Computed values

crystal  space group  case  measured  method  remark  result
InGa2As2Sb  P3m1  -2.4% uniaxial strain along [1-100]  -  PBE+D3(BJ)  -  elastic strain energy 3.837 meV atom⁻¹; σ_uniaxial (tensile > 0) -1.851 GPa
tantala  Pmm2, No. 25  -  Ta2O5 (β (orthorhombic)): density 8.18 g/cm³ (296 K)  DFT (PBE)  -  lattice parameter a 3.869 angstrom; length of lattice vector b 7.410 angstrom; length of lattice vector c 6.234 angstrom; density ρ 8.210 g/cm³; mean NN distance 1.950 angstrom; minimum nearest-neighbour distance for Ta 1.932 angstrom
hafnium zirconium tin sulfide (HfZrSnS6)  P3m1, No. 156  using the HfZrSnSe6 cell parameters  -  r2SCAN+D3(BJ)  -  mean NN distance 2.592 angstrom; average distance from the S site to its 3 nearest neighbors 2.592 angstrom
CdHgSSe  R3m, No. 160  -1.5% [0001] uniaxial strain  -  DFT (PBEsol)  -  lattice parameter a 4.258 angstrom; length of lattice vector c 20.41 angstrom; density ρ 6.593 g/cm³; mean NN distance 2.555 angstrom; shortest Se nearest-neighbour distance 2.614 angstrom; distance from selenium to the furthest atom in its first coordination sphere 2.652 angstrom
SnCd7S2Se6  P4mm  -  -  rev-vdW-DF2  -  V/N 22.9 Å³/atom
CdHg2SeTe2  P3m1, No. 156  -  -  DFT (PBEsol)  without LO-TO splitting  highest optical phonon frequency at Γ 165 cm⁻¹
barium mercury fluoride (BaHgF4)  R-3m, No. 166  -  -  DFT (PBEsol)  -  formation enthalpy -2.60 eV atom⁻¹
Pb5STe4  I4/mmm, No. 139  -1.5% [100] uniaxial strain  -  GFN1-xTB (tight binding)  -  elastic strain energy 0.479 meV atom⁻¹; σ_uniaxial (tensile > 0) -0.439 GPa